When an O atom (bonded to 3 In and 1 Zn; 3.17 Å from the defect) at an O vacancy holding one H (charge +1; as H on metal; the missing O was bonded to 3 In and 1 Ga; nearest metals Ga at 1.9 Å, In at 2.2 Å, In at 2.4 Å, In at 2.6 Å and Zn at 3.3 Å) in low-density amorphous InGaZnO4 (5.53 g/cm³) is calculated with LAK on r2SCAN geometries (remark: such values missed their lab check; a learned potential made the glass; includes a lasting rearrangement of the glass), the C_Q (e²qQ/h) of ¹⁷O is -1.45 MHz.